With r²SCAN+rVV10, we obtain for polar orthorhombic (Pca21) Hf0.5Zr0.5O2 with Si on 6.25% of the cation sites (Hf15Zr15Si2O64 SQS supercell, one configuration, matched to the polar phase's (111) plane at 0% biaxial strain, own lowest-energy orientation) an effective coordination number of oxygen of 3.1 and a mean bond length around O of 2.078 Å.
Calculations on the reaction [C5H7O2]* + Mo(C6H6)2 → [C5H7O2]Mo(C6H6)* + C6H6 at a full inhibitor layer of acetylacetone (enol) (bound by Hacac + OH* → C5H7O2* + H2O; 3.6 per nm²) on a-Al2O3 (7.2 OH/nm²) (1.11 nm² of surface per supercell) with optB88-vdW//r²SCAN+rVV10 (remark: not checked against measurements; a structure isn't fully relaxed; from a constrained structure, not a true saddle; one patch of a glass that a learned potential made; the slab has a lower form; the top may be a constrained point on the way into the layer; the true top may be higher) yield a transition-state energy relative to the separated reactants of 0.93 eV.
Calculations on a polar o-phase (Pca21) ZrO2 (111) film with 5 layers of metal ions and vacuum on both sides (polar axis [001], NH3-covered surfaces (1 NH3/46 Å² each)) with r²SCAN+rVV10 (remark: not checked against measurements) yield an average Bader charge per cation in cation layer 1 from the P+ surface of 2.64 e, an average Bader charge per cation in cation layer 2 from the P+ surface of 2.68 e, an average Bader charge per cation in cation layer 3 from the P+ surface of 2.68 e, an average Bader charge per cation in cation layer 4 from the P+ surface of 2.68 e and an average Bader charge per cation in cation layer 5 from the P+ surface of 2.65 e.
With LAK on r²SCAN geometries, we obtain for an O atom (bonded to 4 In; 2.82 Å from the defect) at interstitial H (charge -1; as H on metal; nearest metals In at 1.8 Å, Ga at 2.3 Å, Ga at 2.9 Å, In at 3.0 Å and Ga at 3.2 Å) in amorphous InGaO_x (In/Ga = 1/1) (remark: such values missed their lab check; a learned potential made the glass; usually not the lowest form at this charge; the sign means little, as η is near 1) a ¹⁷O quadrupolar coupling constant C_Q of -2.30 MHz.
Calculations on the dissociation of PdO2 into PdO and O in the gas phase with ωB97M-V//ωB97X-D3(BJ) (remark: not checked against measurements; a ground state's spin is unsure; spin-contaminated) yield a BDE(0 K) of 2.29 eV.
With ωB97M-V//ωB97X-D3(BJ), we obtain for the gas-phase dissociative electron attachment e⁻ + Al(OEt)2 → Al(OEt) + OEt⁻ (remark: not checked against measurements) a reaction threshold energy from thermochemistry at 0 K of 0.90 eV.
With r²SCAN ΔSCF on r²SCAN+rVV10 geometries, we obtain for a Zr atom (bonded to 4 N, and to 2 O of the surface) of intact adsorbed Zr(NMe2)4 on hydroxylated m-HfO2(-111) with terminal and bridging OH coverages of 2.3 and 2.3 nm⁻² (at a coverage of 0.76/nm²) (remark: its lab check passed, but had no case like this; its calibration, in a metal, may not carry over; at best metastable, as a reacted form is lower; less sure for a transition metal in a compound) an EB(Zr 3d5/2) (adsorbate-free surface E_vac = 0, calibrated to one experimental line) of 186.05 eV.
Calculations on the reaction SiH2Cl2(g) → SiH2Cl* + Cl* (dissociative adsorption) at the two atoms of one dimer (bare Ge and bare Ge) on otherwise H-covered Si0.5Ge0.5(001)-2×1, strained to the lattice of Si (−2.0%) (2.36 nm² cell) with transition-state theory on RPBE//r²SCAN+rVV10 (remark: r2SCAN+rVV10 missed its lab check on barriers; one random arrangement of the alloy) yield a base-10 logarithm of the per-site rate (s⁻¹, per free site) of barrier crossing from the gas at 1 Torr and 400 °C of -4.1, a base-10 logarithm of the per-site rate (s⁻¹, per free site) of barrier crossing from the gas at 1 Torr and 600 °C of -2.8, a base-10 logarithm of the per-site rate (s⁻¹, per free site) of barrier crossing from the gas at 1 Torr and 800 °C of -1.9 and a base-10 logarithm of the per-site rate (s⁻¹, per free site) of barrier crossing from the gas at 1 Torr and 1000 °C of -1.3.